Compound & Symmetry & Theory & λ at the reflectance dip [nm] & Reflectivity at the dip wavelength [%] \\
\hline
MoGe & P213 & r2SCAN meta-GGA & 690 & 40 \\